First-principles data

Q: What does PBEsol+DMFT at 600 K with a fixed double counting, paramagnetic give for V<sub>2</sub>NbC<sub>2</sub>Se<sub>2</sub> [P-3m1] (double counting: fixed, bands: pbesol, kelvin: 600)?
A: The paramagnetic DMFT band gap is 0.0 eV, the DFT+DMFT mass enhancement factor is 1.24, the linear specific-heat coefficient γ (DMFT, per f.u.) is 12.8 mJ/(mol K²), the largest long-lived local moment along one axis in paramagnetic DMFT is 0.21 μB and the largest DMFT instantaneous on-site magnetic moment (z component) is 1.78 μB.

Task: estimate the DFT (r2SCAN) result for GaHgMn<sub>2</sub>(111) [P4/mmm].
Answer: WF 4.18 eV